We ran transition-state theory on PBEsol with r2SCAN+rVV10's prefactor on a single W adatom on W(110) with Si in a quarter of its top layer (remark: not checked against measurements; the added element's arrangement is assumed; the prefactor is assumed, and may be tenfold off) and found that its rate per path of exchange with a surface atom (25 °C) is 440 s⁻¹, its rate per path of exchange with a surface atom (100 °C) is 43000 s⁻¹, its rate per path of exchange with a surface atom (250 °C) is 7.9e+06 s⁻¹ and its rate per path of exchange with a surface atom (400 °C) is 1.4e+08 s⁻¹.

We ran B3LYP-D4/C-PCM with no outer waters on aqueous [Ge(H2O)4]²⁺ (distorted seesaw, singlet) and found that its highest harmonic wavenumber is 3798 cm-1.

When interstitial H in amorphous In-Ga oxide (In:Ga = 2:1) (charge +1, as a hydroxyl whose O is bonded to Ga at 2.04 Å, In at 2.32 Å, In at 2.39 Å, with the next O 2.48 Å from H) is calculated with r2SCAN (remark: a learned potential made the glass; this method's wavenumbers just missed their lab check), the harmonic O-H stretch wavenumber is 3664 cm-1, the O-H bond length is 0.971 Å and the Bader charge of H is 0.58 e.

When the aqueous cleavage of the Si-O bond of Si(CH(CH3)2)(OH)2-OSiH3 (a cluster model of a low-k film or a silane's monolayer) by HF (3 further explicit waters, etchant at 1 mol/L, associative path) is calculated with ωB97M-V/SMD//B3LYP-D4 (remark: this method missed its lab check), the Gibbs energy of the reactant complex relative to the separated reactants (25 °C) is 20.8 kJ/mol, the Gibbs energy of the first transition state relative to the separated reactants (Si-F forms and H transfer, 25 °C) is 65.5 kJ/mol, the Gibbs energy of the first intermediate relative to the separated reactants (adduct, 25 °C) is 62.7 kJ/mol, the Gibbs energy of the second intermediate relative to the separated reactants (adduct, 25 °C) is 47.0 kJ/mol, the Gibbs energy of the third transition state relative to the separated reactants (Si-O breaks, 25 °C) is 47.8 kJ/mol and the Gibbs energy of the product complex relative to the separated reactants (25 °C) is 12.3 kJ/mol.

When a metal with a share of the trapped electrons at an O vacancy holding one H (charge -1; with two electrons trapped on metals) in low-density non-crystalline InGaZnO$_{4}$ (mass density 4.75 g/cm³) is calculated with HSE06 ΔSCF on r2SCAN geometries (remark: not checked against measurements; a learned potential made the glass; without the cell's charged background, about 0.2 eV higher per unit of positive charge; some sites may ionize in a larger cell; most sites are probably less stable than at charge +1), the core-level Zn 2p binding-energy shift (relative to its element's mean in the defect-free film, mean over 4 sites where that is Zn) is -0.29 eV, the core-level Zn 2p binding-energy shift (relative to its element's mean in the defect-free film, lowest of 4 sites where that is Zn) is -0.98 eV and the core-level Zn 2p binding-energy shift (relative to its element's mean in the defect-free film, highest of 4 sites where that is Zn) is 0.41 eV.

We ran LAK on r2SCAN geometries on Si3Ge (P-4m2) with B on 6.25% of the Ge sites (7.5×10²⁰ cm⁻³) (ordered alloy, periodic array of neutral dopants, at the undoped r2SCAN lattice, no spin-orbit coupling) (remark: the same calculation in HSE06 missed its lab check) and found that its calculated change in the band gap (undoped host with as many holes in jellium) is 0.015 eV, its optical effective mass (undoped host with as many holes in jellium) is 0.360 m_e and its unscreened plasma energy (undoped host with as many holes in jellium) is 1.70 eV.

We ran ωB97M-V/SMD//B3LYP-D4 with 12 explicit outer waters and a learned potential's vibrations on the aqueous conversion of [Zn(NH3)2(H2O)4]²⁺ (octahedral, singlet) to [Zn(NH3)2(H2O)3]²⁺ (trigonal bipyramidal, singlet) (balanced by liquid water) (remark: not checked against measurements; unsure by about 10 kJ/mol) and found that its standard Gibbs energy change at 25 °C is 10.0 kJ/mol.

When the gas-phase reaction ScBr3 → ScBr2 + Br is calculated with a collision-limit estimate on ωB97M(2)//PBE0-D3(BJ) with Lindemann falloff (remark: not checked against measurements), the log10 of an upper bound on the rate constant in s⁻¹ (300 °C, in 100 Pa of N2) is -24.8.

When the etch step (*Si)SiH2(OH) + HF(g) → *SiH + SiH2F(OH)(g) (HF breaking the last Si-Si back bond) on Si(111):H with one H per top Si (1.15 nm² cell) is calculated with ωB97M-V//r2SCAN+rVV10 (remark: not checked against measurements), the adsorption energy before reaction (negative if bound) is -0.40 eV, the reaction energy (from the separated reactants to the separated products) is -1.31 eV, the reaction energy (from the separated reactants to the adsorbed products, before desorption) is -1.52 eV and the desorption energy of the gaseous product is 0.21 eV.

We ran ωB97M-V//ωB97X-D3(BJ) on gaseous Si(OMe) (name: methoxosilicon) and found that its Si 3p share of the extra electron's orbital in the relaxed anion is 89 %, its O 2p share of the extra electron's orbital in the relaxed anion is 7 % and its root-mean-square radius of the extra electron's orbital in the relaxed anion is 2.2 Å.

When a surface O atom (bonded to O and 3 Hf; 2.2 Å below the adsorbate-free surface's top heavy atom; one of 2 alike) beside reacted ClF3 (split into ClF2 (on Hf) and F (on Hf)) on hydroxylated monoclinic HfO$_{2}$($\bar{1}$11) surface (2.3 terminal OH/nm², 2.3 bridging OH/nm²) (coverage 0.76 per nm²) is calculated with r2SCAN+rVV10 (remark: other products may be lower), the bond length O-O is 1.48 Å, the shortest bond length O-Hf is 2.18 Å and the longest bond length O-Hf is 2.61 Å.

We ran RPBE on r2SCAN geometries on Al_Nb in a-NbN (mean over sites) (remark: not checked against measurements; a learned potential made the glass) and found that its substitution energy (against bulk Al and bulk Nb) is 0.93 eV.